When a neutral O vacancy (site 1 of 2) in ScAuOSe (P21) (32-atom cell) is calculated with r²SCAN, the average outward relaxation of the first-neighbor shell around the defect is 0.051 Å and the maximum host-atom displacement Δr_max is 0.246 Å.
When the neutral point defect Va(Pd) in PdRh3 (I4/mmm) (supercell size: 32 atoms) is calculated with r²SCAN, the average outward relaxation of the first-neighbor shell around the defect is -0.051 Å and the maximum host-atom displacement Δr_max is 0.053 Å.
When the neutral point defect Se(S) (site 1 of 2) in Zn6S5Se (P31m) (supercell size: 36 atoms) is calculated with r²SCAN, the average outward relaxation of the first-neighbor shell around the defect is 0.085 Å and the maximum host-atom displacement Δr_max is 0.088 Å.
We ran r²SCAN on the neutral point defect As(Sb) (site 1 of 4) in In8P3AsSb4 (Pm) (supercell size: 32 atoms) and found that its average outward relaxation of the first-neighbor shell around the defect is -0.115 Å and its maximum host-atom displacement Δr_max is 0.143 Å.
We ran PBEsol on the neutral point defect Pd(Zr) in Pd2Zr (I4/mmm) (supercell size: 27 atoms) and found that its average outward relaxation of the first-neighbor shell around the defect is 0.018 Å and its maximum host-atom displacement Δr_max is 0.339 Å.
We ran r²SCAN on the neutral point defect Va(Cd) (site 6 of 7) in ZnCd7S7Te (R3m) (supercell size: 48 atoms) and found that its average outward relaxation of the first-neighbor shell around the defect is -0.112 Å and its maximum host-atom displacement Δr_max is 0.192 Å.
We ran r²SCAN on a neutral Ga vacancy (next to 4 P) in In2Ga3P3S3 (Pm) (33-atom cell) and found that its average outward relaxation of the first-neighbor shell around the defect is -0.210 Å and its maximum host-atom displacement Δr_max is 0.322 Å.
When the neutral point defect Va(O) in La4Ba2Sb3O2 (I4/mmm) (supercell size: 33 atoms) is calculated with r²SCAN, the average outward relaxation of the first-neighbor shell around the defect is 0.070 Å and the maximum host-atom displacement Δr_max is 0.086 Å.
When the neutral point defect Se(Cd) (site 1 of 2) in SnCd3Se4 (P4/mmm) (supercell size: 32 atoms) is calculated with r²SCAN, the average outward relaxation of the first-neighbor shell around the defect is 0.027 Å and the maximum host-atom displacement Δr_max is 0.342 Å.
When the neutral point defect Va(Al) (site 3 of 3) in Al3B5N5P3 (Cm) (supercell size: 32 atoms) is calculated with r2SCAN+D3(BJ), the average outward relaxation of the first-neighbor shell around the defect is 0.236 Å and the maximum host-atom displacement Δr_max is 0.492 Å.
We ran r²SCAN on the neutral point defect Sc(Cu) (site 1 of 2) in Cu4ScY5 (P4/mmm) (supercell size: 40 atoms) and found that its average outward relaxation of the first-neighbor shell around the defect is 0.133 Å and its maximum host-atom displacement Δr_max is 0.281 Å.
When the neutral point defect Va(N) in SnTiScN (P63mc) (supercell size: 32 atoms) is calculated with r²SCAN, the average outward relaxation of the first-neighbor shell around the defect is 0.100 Å and the maximum host-atom displacement Δr_max is 0.139 Å.